{"compound": "WTiO₅", "space_group": "Pmn2₁", "system": "-0.5% biaxial strain parallel to (010)", "method": "PBE", "strain energy per atom [meV per atom]": 0.748, "average in-plane stress (σxx + σyy)/2 (tensile > 0) [GPa]": -1.797}
{"compound": "LiW2O6", "space_group": "Fm-3m", "method": "PET-OMAD-S (machine-learned potential)", "remark": "without LO-TO splitting", "highest Γ-point phonon frequency [cm⁻¹]": 994}